* CuCNS (P63mc): SCAN+rVV10 strong-absorption edge at α = 10 × 10⁴ cm⁻¹ 3.295 eV, optical reflectivity at a wavelength of 589 nm 17.52 %, RI at 589 nm 2.440, Im(ñ) at 589 nm 0.000, RI at 193 nm 1.617, Im(ñ) at 193 nm 0.721